Calculated properties

HSE06 gives tetragonal C33H20 (space group #82) a computed bandgap energy of 4.2 eV.
r2SCAN gives HoCo6Ge6 (space group P6/mmm) an imaginary part of the interband dielectric function at 0.5 eV of 67, an imaginary part of the interband dielectric function at 0.75 eV of 55, an imaginary part of the interband dielectric function at 1 eV of 39, an imaginary part of the interband dielectric function at 1.25 eV of 29, an imaginary part of the interband dielectric function at 1.5 eV of 24 and an imaginary part of the interband dielectric function at 2 eV of 16.